Simulation summary

When TiB (Pnma) is measured, the formation enthalpy is -160 kJ/mol, or -0.829 eV/atom (298 K). Within DFT-PBE, B27-titanium monoboride (remark: doubtful: it includes the strain energy of another functional's geometry) is found to have a ΔH_f of -0.8 eV per atom.
Within DFT-r2SCAN, ZrPtSn (space group F4̄3m) is found to have an a-axis lattice constant of 6.378 Å.
Tl₃NSe₃ (space group R3m) was studied in DFT-PBE, where its a-axis lattice constant equals 9.869 Å, its cell parameter along the c axis equals 6.919 Å, its ρ_calc equals 7.376 g/cm^3, its mean nearest-neighbour (NN) spacing equals 2.479 Å and its avg. NN distance (Se) equals 1.951 Å.
The (112̄0) surface plane of hexagonal tungsten mononitride (space group P6̄m2) (5.7 Å film) was studied in DFT-PBE, where its D(E) averaged from about 0.2 eV below to about 0.2 eV above E_F equals 0.344 states/eV per atom.
Within r2SCAN+rVV10, ordered GeS₀.₅Se₀.₅ (space group P2₁/m) is found to have a m_e* of 0.28 m_e.
Within rev-vdW-DF2, Hf substituting for Zr in ZrCl3 (space group P63/mcm) (under +1.6% of biaxial strain in the (0001) plane, 25% Hf) (remark: doubtful) is found to have a D(E) averaged from about 0.4 eV below to about 0.4 eV above E_F of 0.695 states/eV per atom.
Within RPBE, a neutral arsenic-site vacancy in Mg₆As₂BiSb (space group Fmm2) (30-atom cell) (remark: doubtful: the moment doesn't fit the electron count, so bands are partly filled on this k-mesh) is found to have a cell spin magnetic moment of 0.778 Bohr magnetons and a maximum atom-resolved spin moment of 0.018 Bohr magnetons.
Within DFT-r2SCAN, FeNiB (space group Ima2) is found to have a D(E) averaged from about 0.2 eV below to about 0.2 eV above E_F of 0.529 states/eV per atom, a spin polarization near the Fermi level of -58.37 % and a maximum atom-resolved spin moment of 2.369 Bohr magnetons.
Within DFT-r2SCAN, a silicon atom occupying a gallium lattice site in InGa₂N₃ (space group I4̄m2) (under +2% of biaxial strain in the (001) plane (on the ordered crystal's own axes), 1 in 10) (remark: doubtful: it includes the strain energy of another functional's geometry) is found to have a ΔE_sub of -0.4 eV.
Within DFT-PBEsol, a neutral germanium-on-silicon antisite defect (site 4 of 5) in ordered Ge₀.₅Si₂.₅N₄ (space group Pm) (28-atom cell) is found to have an average outward breathing displacement of the defect's nearest neighbours of 0.076 Å and a largest displacement magnitude among host-lattice atoms of 0.088 Å.
ordered Hg₀.₅Zn₀.₅S (space group R3m) was studied in Stillinger-Weber (force field), where its average volume per atom equals 22 A^3/atom.
A magnesium atom occupying an indium lattice site in ScInSi₂O₇ (space group C2) (1 in 4) was studied in DFT-r2SCAN, where its cell spin magnetic moment equals 1 Bohr magnetons and its maximum atom-resolved spin moment equals 0.149 Bohr magnetons.
Within DFT (LDA), a neutral tantalum-site vacancy in K₃Ta₂NbO₉ (space group P3̄m1) (30-atom cell, from the pure elements) (remark: doubtful: it includes the strain energy of another functional's geometry) is found to have a formation enthalpy of 18.0 eV.
The (100) surface of CoAgIr (space group Imm2) (5.4 Å film) was studied in DFT-PBE, where its net spin moment equals 1.0 μ_B/atom.
Within DFT-PBEsol, a palladium atom occupying a cobalt lattice site (site 1 of 2) in LiCo₂ (space group P6₃/mmc) (1 in 24) is found to have a D(E) averaged from about 0.4 eV below to about 0.4 eV above E_F of 0.999 states/eV per atom, a spin polarization near the Fermi level of -54.75 %, a cell spin magnetic moment of 34.13 Bohr magnetons and a maximum atom-resolved spin moment of 1.642 Bohr magnetons.
Within MACE-MPA-0 (machine-learned potential), the (010) surface of HfNbN2 (space group C2/m) (6.1 Å film) is found to have an E_surf of 2.0 J/m2.
Within DFT-PBEsol, the (110) surface plane of hafnon (hafnium(IV) silicate) (9.3 Å film) is found to have an electron affinity of 3.4 eV.
Within PBE+D3(BJ), P substituting for Se in HfSe2 (space group P-3m1) (under -0.75% of biaxial strain in the (0001) plane, 1 in 18) is found to have an a-axis lattice constant of 3.687 Å, a cell parameter along the c axis of 6.011 Å, an average distance from the dopant site to its 3 nearest neighbors of 2.535 Å and a change in average atomic volume of -1.373 %.
The (110) surface plane of CoNiGeSi (space group Pmm2) (6.7 Å film) was studied in DFT-r2SCAN, where its E_surf equals 1.1 J/m2.
Measurements on undoped AlPO4 (phase not stated) find an optical gap of 8.1 eV. Within HSE03, a neutral aluminum-on-phosphorus antisite defect in AlPO₄ (aluminum orthophosphate) (space group I4̄) (under -1% of biaxial strain in the (001) plane, 30-atom cell) is found to have a theoretical largest gap near E_F of 5.200 eV, a theoretical highest occupied to lowest unoccupied eigenvalue gap of 1.681 eV, a cell spin magnetic moment of 2 Bohr magnetons and a maximum atom-resolved spin moment of 0.403 Bohr magnetons.
Within DFT-PBEsol, the (110) surface plane of Fe₅Co₂ (space group C2/m) (11.5 Å film) is found to have an E_surf of 3.0 J/m2.
Measurements on undoped Si (crystalline, Fd-3m) find a band gap of 1.1 eV. Germanium on a lattice site in diamond cubic elemental silicon (1 in 54) was studied in DFT-r2SCAN, where its theoretical largest gap near E_F equals 0.777 eV and its theoretical highest occupied to lowest unoccupied eigenvalue gap equals 0.777 eV.
Within DFT-PBEsol, Ca₂GaTaO₆ (space group I4/m) (remark: doubtful) is found to have a m_e* of 0.82 m_e.
Within DFT-PBE, the (101̄0) surface plane of PtAu (space group R3̄m) (4.1 Å film) is found to have a vacuum work function of 5.5 eV.
The neutral nitrogen self-interstitial in wurtzite gallium mononitride (space group P6₃mc) (36-atom cell) was studied in DFT-PBEsol, where its largest displacement magnitude among host-lattice atoms equals 0.762 Å.
Within DFT-r2SCAN, the (010) surface plane of ordered Sc₀.₅In₀.₅N (space group C2/m) (8.1 Å film) is found to have an electron affinity of 4.1 eV.
A neutral zinc-site vacancy in ZnSiO₃ (zinc metasilicate) (space group C2/m) (30-atom cell, from the pure elements) was studied in DFT-PBE, where its formation enthalpy equals 5.5 eV.
Within DFT (LDA), SiTiN2 (space group R-3m) is found to have a D(E) averaged from about 0.2 eV below to about 0.2 eV above E_F of 0.149 states/eV per atom.
Within DFT-PBEsol, the (11-20) surface of Li5In4 (space group P-3m1) (7.1 Å film) is found to have a mean nearest-neighbour (NN) spacing of 2.847 Å, a film thickness measured between the outermost atomic centers of 5.226 Å and a minimum nearest-neighbour distance of 2.801 Å.
The (110) surface plane of FePtNi₂ (space group Pmmm) (6.2 Å film) was studied in EAM (force field), where its E_surf equals 2.2 J/m2.
In the lab, bulk GaAs0.5Sb0.5 (alloy, F-43m) shows a band gap of 0.81 eV. The (112̄0) surface plane of ordered GaAs₀.₅Sb₀.₅ (space group P3m1) (6.3 Å film) was studied in DFT-PBE, where its theoretical minimum direct band gap equals 0.990 eV.
The (110) surface plane of Ni₃Cu₂Al₅ (space group P4/mmm) (6.2 Å film) was studied in DFT-r2SCAN, where its D(E) averaged from about 0.2 eV below to about 0.2 eV above E_F equals 0.441 states/eV per atom.